DFT results

crystal; functional; remark; Ea for hopping along the fast-diffusion direction [eV]
single Co adatom on Ir(111) with both in-plane lattice constants reduced by 3%; PBEsol; not checked against measurements; 0.196
Sn_1 on clean TiC(100); rev-vdW-DF2; the same calculation in r2SCAN+rVV10 missed its lab check on barriers; 0.068